Ge3Si [P-4m2, tetragonal], ε_biax = -1.5% in the (001) plane by GFN1-xTB (tight binding) => strain energy 3.828 meV/atom, mean in-plane stress σ_∥ (positive = tensile) -1.740 GPa
zinc-blende ZnSe [F-43m], +1% uniaxial strain along [001] by Stillinger-Weber (force field) => strain energy 0.428 meV/atom, tension-positive uniaxial stress 0.606 GPa